Simulation summary

atomic iodine adsorbed on the Al-terminated (110) surface of Al3Ti with 5.7 preadsorbed Al(CH3) per nm², supercell area of 1.4 nm² by rev-vdW-DF2 (remark: the layer has a lower arrangement that the search missed; the search may have missed a lower arrangement of the layer) => shortest I-Al distance (adsorbate I, surface Al) 2.75 Å
AlI4 adsorbed on Al/Cu-terminated θ-CuAl2(101) by rev-vdW-DF2 => shortest I-Al distance (adsorbate I, surface Al) 3.09 Å, shortest I-Cu distance (adsorbate I, surface Cu) 2.78 Å, d_max(Al-I) within the adsorbate 2.63 Å